DFT results

With PBE+D3(BJ), we obtain for monoclinic PdTa2S4TeSe (space group No. 8) a ΔH_mix relative to PdTa2S4Se2 (Cm) and PdTa2S4Te2 (Cm) of -3.834 meV/atom.